Calculated properties

* cubic ReO3 (space group Pm-3m), W substituting for Re, 1 in 8: PET-MAD-S 1.6 (machine-learned potential) energy of substitution -2.05 eV
* ordered In0.5Ga0.25Al0.25N (space group No. 4), iron replacing gallium, 1 in 4: PBEsol energy of substitution 2.08 eV
* TaTiCN (space group No. 160), bismuth replacing tantalum, 1 in 7: PBEsol energy of substitution 7.34 eV
* ordered Mg0.2Zn0.8O (space group No. 139), copper replacing zinc (site 2 of 2), 1 in 20: r2SCAN energy of substitution 2.09 eV